crystal & system & theory & remark & segregation energy E$_{seg}$ relative to the centre of the film (negative if favourable) [eV per Gd] \\
\hline
t-ZrO$_2$ (101) slab in vacuum (P42/nmc, 6 cation layers) & indexed to lattice parameters 3.6, 3.6 and 5.2 Å, clean slab, each 45 Å² surface cell containing 1 O vacancy and 2 Gd on outermost-layer Zr sites & r2SCAN on r2SCAN+rVV10 geometries & the same calculation in r2SCAN+rVV10 missed its lab check; the doped film is only metastable with the dopants in the middle & -0.565 \\